Computed values

Calculations on In0.5625Al0.0625Ga0.375As/In0.5625Al0.4375P on InP(001) with HSE06+SOC yield an electron barrier from the first layer into the second layer of 0.651 eV, a hole barrier from the first layer into the second layer of 0.496 eV, a calculated band gap of the first layer of 0.691 eV and a calculated band gap of the second layer of 1.84 eV.